DFT results

Cs2SnPbBr6 [P4/mmm] was studied in optB88-vdW (remark: doubtful: it includes the strain energy of another functional's geometry), where its mixing energy relative to CsPbBr3 and CsSnBr3 in the Pm-3m structure equals 1.002 meV/atom.
Cs4Sn3PbBr12 [Im-3m] was studied in LDA (remark: doubtful: it includes the strain energy of another functional's geometry), where its mixing energy relative to CsPbBr3 and CsSnBr3 in the Pm-3m structure equals 0.729 meV/atom.
Within GGA-PBE, trigonal Pb2SnCs3Br9 [P-3m1, no. 164] (remark: doubtful: the cell and its end members may not have kept one structure) is found to have a mixing energy relative to CsPbBr3 and CsSnBr3 in the Pm-3m structure of 0.683 meV/atom.